compound & space group & system & method & remark & result \\
\hline
Co₅Ni₃Ti₆Zn₂ & Pm, #6 & - & PBEsol & - & density of states within about 0.4 eV of the Fermi level 0.940 states/eV per atom; spin polarisation near the Fermi level 2.16 %; largest spin moment on one atom 0.329 μB; energy of mixing from Ti3Co4Zn and Ti3Ni4Zn in the R-3m structure 10.01 meV/atom \\
Cu₄Sn₂Sr & I4/mcm, #140 & substitutional barium impurity at the strontium site (Ba_Sr), 1-in-4 replacement & HSE06 & - & density of states within about 0.4 eV of the Fermi level 0.252 states/eV per atom \\
AgAu₃La₂ & Fmmm, #69 & substitutional indium impurity at the gold site (In_Au) (site 1 of 2), 1-in-18 replacement & SG4 & - & density of states within about 0.4 eV of the Fermi level 0.725 states/eV per atom \\
Al₂CoCu₃Ti₂ & Pm, #6 & neutral cobalt antisite on the copper site (Co_Cu) (next to 3 Al, 2 Co, 2 Cu and 2 Ti), 32-atom host supercell & vdW-DF3-opt1 & - & density of states within about 0.4 eV of the Fermi level 0.726 states/eV per atom \\
Au₄Si₃Sr₂Zn & C222, #21 & substitutional aluminum impurity at the silicon site (Al_Si) (5-fold site), 1-in-9 replacement & r2SCAN+SOC & - & density of states within about 0.4 eV of the Fermi level 0.368 states/eV per atom \\
AgCu₂O₄ & C2/c, #15 & - & LDA & - & density of states within about 0.4 eV of the Fermi level 0.419 states/eV per atom \\
Ag₃AsO₄ & P4̄3n, #218 & - & PBEsol & - & density of states within about 0.4 eV of the Fermi level 0.322 states/eV per atom \\
AgNi₃Pt₂Rh₃ & Cm, #8 & - & r2SCAN+rVV10 & - & density of states within about 0.4 eV of the Fermi level 0.999 states/eV per atom; spin polarisation near the Fermi level -42.23 %; largest spin moment on one atom 1.098 μB \\
Hf₂NiZr & P4/mmm, #123 & substitutional titanium impurity at the hafnium site (Ti_Hf), 1-in-16 replacement & r2SCAN & - & density of states within about 0.4 eV of the Fermi level 0.937 states/eV per atom \\
AgAuTe & C2/m, #12 & - & WC & - & density of states within about 0.4 eV of the Fermi level 0.218 states/eV per atom \\
Pt₂SnSr₅ & I4/mcm, #140 & substitutional calcium impurity at the strontium site (Ca_Sr) (3-fold site), 5% Ca doping & r2SCAN+SOC & - & density of states within about 0.4 eV of the Fermi level 0.537 states/eV per atom \\
Sc2C & P-3m1 & Ti substituting for Sc, 1 in 18 & HSE06 & - & density of states within about 0.4 eV of the Fermi level 0.587 states/eV per atom \\
TiCo4Al5 & P4/mmm & Pd substituting for Co (site 2 of 2), 1 in 16 & r2SCAN+rVV10 & - & density of states within about 0.4 eV of the Fermi level 0.509 states/eV per atom \\
O₅Sr₂Ti₂ & P4/mmm, #123 & neutral strontium self-interstitial (Srᵢ), 36-atom host supercell & PBEsol & - & density of states within about 0.4 eV of the Fermi level 0.354 states/eV per atom \\
CuHf₅Pb₃ & P6₃/mcm, #193 & substitutional tantalum impurity at the hafnium site (Ta_Hf) (8-fold site), 10% Ta doping & r2SCAN+SOC & - & density of states within about 0.4 eV of the Fermi level 0.658 states/eV per atom \\
Ba2CuGe3 & Fmmm & neutral Ge vacancy (site 1 of 2), 24-atom cell & PBEsol & - & density of states within about 0.4 eV of the Fermi level 0.449 states/eV per atom \\
Ti12Al6C5N & P-31m & - & vdW-DF-cx & - & density of states within about 0.4 eV of the Fermi level 0.405 states/eV per atom \\
MnPt8 & I4/mmm & neutral Pt vacancy (next to 2 Mn and 10 Pt), 27-atom cell & PBEsol & - & density of states within about 0.4 eV of the Fermi level 1.117 states/eV per atom; spin polarisation near the Fermi level 25.25 %; net spin moment of the cell 11.66 μB; largest spin moment on one atom 3.617 μB \\
In₂Mg₃Sn₃ & P1̄, #2 & substitutional gallium impurity at the indium site (Ga_In), 1-in-8 replacement & HSE06 & doubtful: it relaxed to a cell whose proportions differ from the given one's by over 8% & density of states within about 0.4 eV of the Fermi level 0.356 states/eV per atom \\
GeNb₂Ni₂Si & P4mm, #99 & - & WC & - & density of states within about 0.4 eV of the Fermi level 0.708 states/eV per atom \\
MnAu2Al & P63/mmc & neutral O interstitial, 32-atom cell & HSE06 & - & density of states within about 0.4 eV of the Fermi level 0.220 states/eV per atom; spin polarisation near the Fermi level 7.98 %; largest spin moment on one atom 4.561 μB \\
Pt3Au & Pm-3m & - & r2SCAN+SOC & - & density of states within about 0.4 eV of the Fermi level 0.975 states/eV per atom \\
Ni₃Sc₂Sn₂ & R3m, #160 & neutral scandium monovacancy (V_Sc) (13-fold site), 28-atom host supercell & LDA & - & density of states within about 0.4 eV of the Fermi level 0.719 states/eV per atom \\
cubic Nb₃Sn & - & substitutional sodium impurity at the tin site (Na_Sn), 12.5% Na doping & r2SCAN & - & density of states within about 0.4 eV of the Fermi level 1.112 states/eV per atom \\